Computed values

- As4 Cd1 Ga4 S1 in R3m: DFT (r2SCAN) (remark: signs depend on the cell's orientation) bare electronic contribution to r33 -3.99 pm/V, bare electronic contribution to r22 3.07 pm/V, bare electronic contribution to r51 2.09 pm/V, bare electronic contribution to r13 1.96 pm/V